A15 Nb3Si in Pm-3n, No. 223, uniaxial [110] strain of +1%, laterally clamped / DFT (PBEsol) / electronic DOS in a window of about ±0.2 eV centered on the Fermi energy 1.333 states/eV per atom / E_strained − E_unstrained 1.589 meV atom⁻¹ / uniaxial stress (tension positive) 2.948 GPa
CaMg5P4 in P-3m1 / vdW-DF3-opt2 / elastic stiffness coefficient c13 30.17 GPa / elastic stiffness coefficient c33 102.1 GPa / elastic stiffness coefficient c44 37.13 GPa / polycrystalline Poisson's ratio ν (Hill average) 0.259 / aggregate compressional wave velocity VP 6.796 km/s / shear sound speed (polycrystalline) 3.874 km/s
4H-germanium in P6_3/mmc, No. 194, biaxially strained by +2.4% in the (11-20) plane / DFT (PBEsol) / lowest zone-center optical phonon frequency (negative if imaginary) 47.37 1/cm
LuBiV2O8 in I-4m2, No. 119 / MVS / me* 1.62 m_0
BeHg4Se5 in I-4, -2% biaxial strain in the (001) plane / r2SCAN meta-GGA / volume per atom 26.0 Å³/atom
Al6N5P in P31m, No. 157, biaxially strained by +2.4% in the (0001) plane / HSE06 hybrid DFT / theoretical lowest direct bandgap 4.168 eV
MoPt in Pmma, No. 51, biaxially strained by -1.6% in the (010) plane / HSE06 hybrid DFT / lowest zone-center optical phonon frequency (negative if imaginary) 101.9 1/cm
Nb6SbAl in Pm-3 / r2SCAN meta-GGA / volume per atom 18.0 Å³/atom